Calculated properties

LDA on r2SCAN+rVV10 geometries predicts that an unsupported 8-cation-layer (101) slab cleaved from ferroelectric o-HfO₂ (Pca21) (polarization along c, HCl adsorbed on both sides, 1 per side per 36 Å² surface cell) (remark: not checked against measurements; it may have no barrier to the lower form; sensitive to the arrangement of H; only metastable) has a vacuum level at the polarization's positive face minus that at its negative face of -2.05 eV.